We ran HSE06 on an O vacancy in amorphous In-Sn oxide (In:Sn = 1:1) (remark: a learned potential made the glass; probably too shallow; leaves out levels buried in the valence band; some of its traps are shallow in r2SCAN, and may ionise in a larger cell) and found that its standard deviation over sites of the occupied Kohn-Sham defect level, charge 0 is 0.30 eV.